Simulation summary

With mBEEF, we obtain for Va_N^{0} (site 3 of 8) in ordered In0.125Al0.875N (Pm) (simulation box of 32 atoms) (remark: doubtful: the moment doesn't fit the electron count, so bands are partly filled on this k-mesh) a net spin moment of the cell of 0.749 μB and a largest spin moment on one atom of 0.069 μB. With r²SCAN+rVV10, we obtain for A15 Nb3Rh a density of states within about 0.4 eV of the Fermi level of 0.818 states/eV per atom. Calculations on MgTl2SiTe4 (I-42m) with DFT-PBEsol yield a volume of 30 Å³/atom. Calculations on Sn_Pb^{0} in PbSnTe2 (R3m) (simulation box of 28 atoms) with DFT-r2SCAN yield a mean outward shift of the defect site's first shell of neighbours of -0.008 Å and a largest shift of a host atom of 0.037 Å. Calculations on VCu2 (P6/mmm) with DFT (LDA) yield a density of states within about 0.2 eV of the Fermi level of 0.414 states/eV per atom and a mean Fermi velocity of 3.569 10⁵ m/s. With DFT-HSE06, we obtain for Ir_Sn in kesterite CZTS (1 of 4 replaced) (remark: doubtful) a net spin moment of the cell of 1 μB and a largest spin moment on one atom of 0.584 μB. With SevenNet-0 (machine-learned potential), we obtain for Ag_Mg (site 1 of 2) in Mg3MoN4 (Pmn21) (1 of 12 replaced) a substitution energy of 3.6 eV. With PBEsol+D3(BJ), we obtain for Ge substituting for Al in Ca2Al2Se5 (P-3m1) (1 in 8) (remark: doubtful: it includes the strain energy of another functional's geometry) a substitution energy of 1.9 eV. Calculations on La_Y (6-fold site) in YCo3Ga2 (P6/mmm) (1 of 6 replaced) with DFT-r2SCAN yield a density of states within about 0.4 eV of the Fermi level of 0.675 states/eV per atom, a spin polarisation near the Fermi level of -35.94 %, a net spin moment of the cell of 20.97 μB and a largest spin moment on one atom of 1.821 μB. With PBEsol+SOC, we obtain for a (110)-oriented MnRu5Al4 surface (P4/mmm) (film thickness 4.2 Å) a surface energy of 2.6 J/m2. Calculations on a (110)-oriented Mn2FeSn surface (F-43m) (film thickness 8.4 Å) with HISS (remark: doubtful: it includes the strain energy of another functional's geometry) yield a surface energy of 0.0 J/m2. With LAK, we obtain for Y_Pd^{0} (next to 8 Pd and 4 Y) in LaYPd6 (P4/mmm) (32-atom cell, μi = μi(pure element)) (remark: doubtful: it includes the strain energy of another functional's geometry) a formation energy of 1.7 eV. Calculations on C_N (site 3 of 4) in Ga2Al3N4P (R3m) (1 of 12 replaced) with DFT-PBEsol (remark: doubtful: it relaxed to a cell whose proportions differ from the given one's by over 8%) yield a density of states within about 0.4 eV of the Fermi level of 0.055 states/eV per atom. With PET-MAD-S 1.6 (machine-learned potential), we obtain for Hf substituting for Sc in ScRuNiZn (F-43m) (1 in 8) a substitution energy of -0.2 eV. With DFT-r2SCAN, we obtain for Pd2In3Pb (Fmm2) a transverse speed of sound in a polycrystal of 1.634 km/s and an elastic Debye temperature of 197.9 K. With DFT-r2SCAN, we obtain for a neutral Ti-on-In antisite (site 1 of 2) in CaIn2TiO6 (R3) (40-atom cell) a net spin moment of the cell of 0.926 μB and a largest spin moment on one atom of 0.189 μB. Calculations on Ag_Cu in copper aluminate (Fd-3m) (1 of 4 replaced) with DFT-r2SCAN (remark: doubtful: the cells may differ in a second way, such as a distortion that only some of them made, so their differences needn't come from the stated change) yield a density of states within about 0.4 eV of the Fermi level of 0.215 states/eV per atom and a spin polarisation near the Fermi level of -79.07 %. Calculations on Ba2IrPtGe (P4/nmm) with r²SCAN+SOC (remark: doubtful: it includes the strain energy of another functional's geometry) yield a formation energy of -0.7 eV/atom. With DFT-r2SCAN, we obtain for the (100) surface of Ruddlesden-Popper Ba2ZrO4 (I4/mmm) (6.3 Å film) a calculated band gap of 2.8 eV. Calculations on ScHfP2 (R-3m) with HSE12s yield a density of states within about 0.2 eV of the Fermi level of 0.293 states/eV per atom and a mean Fermi velocity of 8.018 10⁵ m/s. Calculations on Na2AcSbTe4 (P2/m) with SCAN+rVV10 yield a calculated widest gap near the Fermi level of 0.947 eV and a calculated gap between filled and empty levels of 0.947 eV. Calculations on a neutral Ru vacancy in Y2Ru3Cu (R-3m) (24-atom cell) with DFT (LDA) yield a density of states within about 0.4 eV of the Fermi level of 0.918 states/eV per atom. Calculations on a (100)-oriented Y3Fe2B2N3 surface (I4/mmm) (film thickness 6.8 Å) with DFT-PBEsol yield a mean distance to the nearest neighbour of 1.907 Å, a distance between the film's outermost nuclei of 5.202 Å and a shortest distance between two atoms of 1.380 Å. Calculations on a (110)-oriented ordered AgCl0.5Br0.5 surface (I-42d) (film thickness 10.6 Å) with DFT-HSE06 yield an ionization potential of 7.2 eV. Calculations on a sheet of USb2O6 (C2/m) (1 layer) with DFT (LDA) yield a calculated smallest direct gap of 2.241 eV. Calculations on a sheet of NbSe5 (Cmcm) (3 layers) with HSE06+D3(BJ) yield a calculated band gap of 0.0 eV. With r²SCAN+D3(BJ)-ATM, we obtain for Ca2AlBiO6 (P21/c) a volume of 12 Å³/atom. Calculations on a (100)-oriented MgVGe surface (P4/nmm) (film thickness 9.5 Å) with DFT-HSE06 yield a density of states within about 0.2 eV of the Fermi level of 0.359 states/eV per atom. With mTASK, we obtain for In_Sn (site 2 of 2) in Ca9Sn3O2 (P-3m1) (1 of 6 replaced) a net spin moment of the cell of 1 μB and a largest spin moment on one atom of 0.082 μB. With DFT-HSE06, we obtain for Zn3S2Se (Cmc21) a lattice constant a of 3.897 Å, a lattice constant b of 20.25 Å, a lattice constant c of 6.387 Å, a density of 4.471 g/cm³, a mean distance to the nearest neighbour of 2.368 Å and a shortest distance between two atoms of 2.347 Å. With optPBE-vdW, we obtain for YScTe4 (C2/c) a calculated band gap of 0.0 eV. Calculations on a (001)-oriented ThPt2 surface (I4/mmm) (film thickness 14.3 Å) with SOGGA yield a surface energy of 1.2 J/m2.